Computed values

PdCo2InSb (P3m1) | MS-PBEl | electronic DOS in a window of about ±0.2 eV centered on the Fermi energy: 0.655 states/eV per atom
tetragonal Al3 Mo1 Ni2 (P4/mmm) | PET-OMat-S (machine-learned potential) | elastic constant C44: 118.1 GPa | ν_H: 0.323 | longitudinal wave velocity of the polycrystalline aggregate: 6.457 km s⁻¹ | polycrystalline transverse sound velocity: 3.303 km s⁻¹ | elastic-constant Debye temperature T_D: 467.5 K
tetragonal La1 Ni3 Si1 (P4mm) | PBEsol | heat of formation: -0.54 eV/atom
tetragonal Au1 La5 S8 (I-4) | r2SCAN | V/N: 23.8 Å^3/atom
tetragonal Mg2 Ni1 Sc2 (I4/mmm) | PBEsol (remark: without LO-TO splitting) | maximum zone-center phonon frequency (no LO-TO splitting): 276 cm-1
tetragonal Ge1 P1 Pd5 (P4/mmm) | SevenNet-0 (machine-learned potential) | bulk modulus B_0: 163 GPa
tetragonal Al1 Nb1 Ni1 Ru1 (I-4m2) | PBEsol | elastic constant C13: 198.4 GPa | elastic constant C33: 274.2 GPa | elastic constant C44: 92.91 GPa | ν_H: 0.361 | longitudinal wave velocity of the polycrystalline aggregate: 6.031 km s⁻¹ | polycrystalline transverse sound velocity: 2.812 km s⁻¹
trigonal Al1 Cl1 S1 (P3m1) | LDA | calculated E_gap: 3.52 eV
tetragonal As1 Cr1 O1 Si1 (P4/nmm) | LDA | net magnetization: 0.00 μ_B/atom
orthorhombic F1 H4 K5 (Immm) | PET-MAD-S 1.6+D3(BJ) (machine-learned potential) | Voigt–Reuss–Hill shear modulus: 14.00 GPa | E_VRH: 33.49 GPa | ν_H: 0.196 | longitudinal wave velocity of the polycrystalline aggregate: 4.608 km s⁻¹ | polycrystalline transverse sound velocity: 2.833 km s⁻¹ | elastic-constant Debye temperature T_D: 338.4 K
FeSi-type manganese silicide, +1.5% (001) biaxial strain | PBEsol | net magnetization: 0.47 μ_B/atom [experiment: unstrained MnSi (P213): saturation moment per atom = 0.2 μB (magnetization measurement)]
tetragonal Cu2 Mg1 S2 Se1 (I-4m2) | LDA | electronic DOS in a window of about ±0.2 eV centered on the Fermi energy: 0.582 states/eV per atom